First-principles data

## NiNa₂O₂ (R3̄m, rhombohedral)
vdW-DF-cx results
magnetic moment: 0.3 Bohr magnetons per atom

## FeGaLa₂O₆ (R3̄, rhombohedral)
HISS results
remark: not the ground state
magnetic moment: 0.5 Bohr magnetons per atom

## MoNa₂OF₅ (I4mm, tetragonal)
LDA+U+SOC results
magnetic moment: 0.1 Bohr magnetons per atom

## Mn2AlB2 MAB phase (Cmmm), +2% uniaxial strain along [100], other dimensions held
HSE06 results
magnetic moment: 0.2 Bohr magnetons per atom

## Au₂CoSc₃ (P4/mmm, tetragonal)
BLYP results
magnetic moment: 0.1 Bohr magnetons per atom

## WNiF₆ (R3̄, rhombohedral)
rev-vdW-DF2 results
magnetic moment: 0.0 Bohr magnetons per atom

## cubic MnZrF6 (Fm-3m), +1% biaxial strain in the (001) plane, other dimensions held
r2SCAN+rVV10 results
magnetic moment: 0.6 Bohr magnetons per atom

## NiMnCo₄Fe₆ (C2/m, monoclinic)
rVV10 results
magnetic moment: 2.1 Bohr magnetons per atom

## PbTiZrO₂ (Cmcm, orthorhombic)
PBEsol results
magnetic moment: 0.1 Bohr magnetons per atom

## MoHf2S6 (R-3)
LDA (VWN) results
magnetic moment: 0.2 Bohr magnetons per atom

## CoCu₂GeSe₄ (I4̄2m, tetragonal)
r²SCAN results
magnetic moment: 0.0 Bohr magnetons per atom

## Fe₂YMg₂ (I4/mmm, tetragonal)
WC results
magnetic moment: 0.7 Bohr magnetons per atom

## D022 VPd3 (I4/mmm), +1% biaxial strain in the (001) plane
AM05+SOC results
magnetic moment: 0.1 Bohr magnetons per atom

## RuPdF₆ (R3̄, rhombohedral), +1% biaxial strain in the (0001) plane
HSE06 results
magnetic moment: 0.5 Bohr magnetons per atom

## AgMnSc₂C (P4/mmm, tetragonal)
r2SCAN+rVV10 results
magnetic moment: 0.0 Bohr magnetons per atom

## SnMnAg₂Se₄ (I4̄2m, tetragonal), on the lattice of Ag2CdSnSe4
HISS results
magnetic moment: 0.6 Bohr magnetons per atom

## Cd₂Ti (P6/mmm, hexagonal)
rMS-RPBEl results
magnetic moment: 0.5 Bohr magnetons per atom

## NbMnSc₂O₇ (Cm, monoclinic)
HLE17 results
magnetic moment: 0.4 Bohr magnetons per atom

## NiCo₃ (Pm3̄m, cubic), at 6 GPa
r²SCAN results
magnetic moment: 1.6 Bohr magnetons per atom

## RhAu (P4/mmm)
LDA results
magnetic moment: 0.0 Bohr magnetons per atom

## ordered WVS₀.₅Se₃.₅ (P3m1, trigonal), on the lattice of W2Mo2SSe7
HISS results
magnetic moment: 0.2 Bohr magnetons per atom

## L12 Pd₃Fe (Pm3̄m, cubic)
WC results
magnetic moment: 1.1 Bohr magnetons per atom
experimental value: saturation moment per atom = 1 μB (Cu3Au type, approximate value)

## ordered Mg₁.₅Zn₁.₅Y₂Mn (I4/mmm, tetragonal)
r²SCAN results
magnetic moment: 0.6 Bohr magnetons per atom

## Ag₂Au₃Ni₃ (Fmm2, orthorhombic)
HISS results
remark: doubtful: the cell isn't fully relaxed
magnetic moment: 0.2 Bohr magnetons per atom